La8Ga2Si (P-1), neutral lanthanum-site vacancy (next to 1 Ga, 3 La and 2 Si), 33-site supercell by LDA -> near-Fermi-level density of states (DOS, window half-width ≈ 0.4 eV) 1.074 states/eV per atom
Sr2AuCu (P21/m), substitutional sodium impurity at the strontium site (next to 3 Au and 4 Cu), 1 out of 16 by HSE06 -> near-Fermi-level density of states (DOS, window half-width ≈ 0.4 eV) 0.437 states/eV per atom
La6ZrO12 (R-3), neutral native lanthanum interstitial, 38-site supercell by r2SCAN -> max. displacement of host atoms 0.439 Å
BaAuAl6 (P4/mmm), Ga substituting for Al (5-fold site), 1 in 24 by LDA -> near-Fermi-level density of states (DOS, window half-width ≈ 0.4 eV) 0.259 states/eV per atom
ScInO3 (R3), neutral O vacancy (site 1 of 2), 40-atom cell by HSE06 -> calculated largest spacing between adjacent energy levels near the Fermi level 2.783 eV, calculated E_LUMO − E_HOMO 2.783 eV
α-tin (Fd-3m), cobalt at a substitutional site, 1 out of 32 by r2SCAN -> largest single-site spin moment (m_max) 1.906 μB
Mg6Rh2Pt (P-3m1), substitutional nickel impurity at the rhodium site, 1 out of 8 by HSE06 -> near-Fermi-level density of states (DOS, window half-width ≈ 0.4 eV) 0.264 states/eV per atom
NbRu3Si2 (P4/mmm), W substituting for Nb, 1 in 4 by HSE06 -> energy of substitution 0.62 eV
Sr2TlInI6 (R3), neutral strontium-site vacancy (site 2 of 2), 30-site supercell by PBEsol -> calculated largest spacing between adjacent energy levels near the Fermi level 2.018 eV, calculated E_LUMO − E_HOMO 0.104 eV
BaMgBiH (P3m1), neutral Bi interstitial, 32-atom cell, from the pure elements by HSE06 (remark: doubtful: it includes the strain energy of another functional's geometry) -> formation energy 3.56 eV
SrTl3 (Pm-3m), (111) surface, 16.9 Å film by r2SCAN+SOC -> surface energy σ 0.42 J m⁻²
CaRhCoP2 (100) surface (I-4m2), 7.8 Å slab by HSE06 (remark: doubtful: it includes the strain energy of another functional's geometry) -> surface energy σ 1.45 J m⁻²
chalcopyrite ZnSiP2 (I-42d), Ru substituting for Zn, 6.25% Ru by PBEsol+DMFT -> largest long-lived d-shell local moment in the paramagnetic state 0.933 μB, max. instantaneous d moment 1.584 μB
Pb4SnSSe4 (100) surface (I4/m), 9.5 Å slab by HSE06 -> VBM depth below vacuum 4.86 eV
ordered Sc1.5Al1.5NO3 (C2/m), substitutional manganese impurity at the scandium site (4-fold site), 1 out of 6 by TASK -> calculated largest spacing between adjacent energy levels near the Fermi level 2.759 eV, calculated E_LUMO − E_HOMO 0.718 eV
ScNi2 (Fd-3m), substitutional zinc impurity at the nickel site, 3.12% Zn-doped by r2SCAN -> a-axis length 6.863 Å, average distance from the dopant site to its 6 nearest neighbors 2.436 Å, volumetric strain based on volume per atom 0.653 %
Co (Fm-3m), (110) surface, 6.1 Å film by MACE-MPA-0 (machine-learned potential) -> surface energy σ 2.62 J m⁻²; vs expt.: Co (Fm-3m): mean surface energy 1.95 J/m² (solid at melting point)
In2Al4P5Sb (P3m1), neutral native indium interstitial, 36-site supercell by r2SCAN -> max. displacement of host atoms 0.242 Å
TiTa5C3 (R3) by r2SCAN -> a-axis length 5.367 Å, c-axis lattice parameter 14.80 Å
CuSbS2 (C2/c), (110) surface, 4.9 Å film by r2SCAN -> CBM depth below vacuum 4.21 eV; vs expt.: CuSbS2 (Pnma): electron affinity 3.43 eV (XPS)
Mo4CoGaSe2S6 (R3m) by PET-OMat-S (machine-learned potential) -> formation energy per atom -0.63 eV/atom
Ba2PdGa2, (001) film, about 11 Å thick (on the ordered crystal's own axes), with In for the outermost Ga by r2SCAN -> work function φ 2.67 eV
CoPt4Ni3 (C2/m), neutral nickel-on-platinum antisite (next to 6 Ni and 6 Pt), 24-site supercell by HSE06 -> near-Fermi-level density of states (DOS, window half-width ≈ 0.4 eV) 0.302 states/eV per atom, spin polarisation of the electronic states near the Fermi level -12.21 %, net spin magnetic moment per cell 18.4 μB, largest single-site spin moment (m_max) 2.238 μB
Ta2Ru5Co (P4/mmm), substitutional niobium impurity at the tantalum site (next to 4 Co and 8 Ru), 12.5% Nb-doped by r2SCAN -> a-axis length 3.842 Å, c-axis lattice parameter 7.630 Å, average distance from the dopant site to its 12 nearest neighbors 2.689 Å, volumetric strain based on volume per atom -0.010 %
CoIn6 (P4/mmm), substitutional lead impurity at the indium site (site 2 of 3), 1 out of 24 by HSE06 -> near-Fermi-level density of states (DOS, window half-width ≈ 0.4 eV) 0.510 states/eV per atom
HfZr2Tl6Ga3 (Fmmm) by HSE12s -> near-Fermi-level density of states (DOS, window half-width ≈ 0.4 eV) 0.301 states/eV per atom, mixing enthalpy with respect to I4/mmm ZrTl2Ga and I4/mmm HfTl2Ga -0.485 meV per atom
TiNi2Cu (Pmmn) by r2SCAN+rVV10 -> mean atomic volume 11.7 Å³ per atom
Nb2CrMn (P4/mmm), neutral niobium-site vacancy, 32-site supercell by r2SCAN+rVV10 -> near-Fermi-level density of states (DOS, window half-width ≈ 0.4 eV) 0.959 states/eV per atom
PtAu4 (101) surface (I4/m), 10.3 Å slab by r2SCAN+SOC (remark: doubtful: it includes the strain energy of another functional's geometry) -> surface energy σ 1.29 J m⁻²
MgZr5Zn4 (P4/mmm), (101) surface, 13.0 Å film by PBEsol -> near-Fermi-level density of states (DOS, window half-width ≈ 0.2 eV) 0.833 states/eV per atom
AgCuHgSiSe4 (I-4), substitutional indium impurity at the mercury site, 1 out of 4 by PBEsol (remark: doubtful) -> net spin magnetic moment per cell 0.090 μB, largest single-site spin moment (m_max) 0.017 μB
Sc2In3GaN6 (Cm), O substituting for N (site 6 of 6), 1 in 24 by PBEsol -> calculated largest spacing between adjacent energy levels near the Fermi level 1.072 eV, calculated E_LUMO − E_HOMO 0.000 eV